Calculated properties

[HSE06 on r2SCAN+rVV10 geometries] a free-standing (001) film of 6 cation layers cut from polar orthorhombic (Pca21) ZrO2, polar axis c, 1×2 cell, with 1 × (OH⁻ added on the positive face and H⁺ added on the negative face) per 53 Å² cell (remark: not checked against measurements; includes the effect of the field from its faces' net charge): excess energy per surface area (mean of both faces, relative to the crystal and free H2O at 0 K) = 1.335 J/m², energy relative to the bulk monoclinic (P21/c) phase and free H2O at 0 K = 433.5 meV per cation
[one-shot HSE06 on r2SCAN+rVV10 orbitals and geometries] a free-standing (112) film of 7 cation layers cut from tetragonal (P42/nmc) HfO2, indexed on a 3.6 × 3.6 × 5.2 Å cell, bare (remark: not checked against measurements; the film left that phase as it relaxed, and what it became depends on the search): excess energy per surface area (mean of both faces, relative to the crystal) = 1.517 J/m², energy relative to the bulk monoclinic (P21/c) phase = 647.3 meV per cation
[LDA on r2SCAN+rVV10 geometries] freestanding (001)-oriented Hf0.5Zr0.5O2 thin film 8 cation layers thick, cut from the ferroelectric orthorhombic Pca2_1 phase, polar axis along c, alternating Hf/Zr layers, substitution of 2 F for one O, 2 per face per 26 Å² cell, face polarity labels taken from the as-cut slab (remark: not checked against measurements; the film left that phase as it relaxed, and what it became depends on the search): excess energy per surface area (mean of both faces, relative to the crystal and free HF and H2O at 0 K) = -1.621 J/m², energy relative to the bulk monoclinic (P21/c) phase and free HF and H2O at 0 K = -290.6 meV per cation, vacuum level at the polarization's positive face minus that at its negative face = 0.00 eV